{"compound": "LiBeF3", "space_group": "Fmmm", "method": "r2SCAN+rVV10", "wavenumber of the lowest optical phonon at the Γ point [cm^-1]": 78, "max. Gamma-point phonon frequency (incl. LO/TO splitting) [cm^-1]": 1022}
{"compound": "thorium nitride fluoride (ThNF)", "space_group": "P4/nmm", "method": "DFT-r2SCAN", "crystallographic density Dx [g/cm^3]": 9.14, "E_compound − E_competing phases [meV per atom]": -116, "energy of cohesion [eV per atom]": 7.00}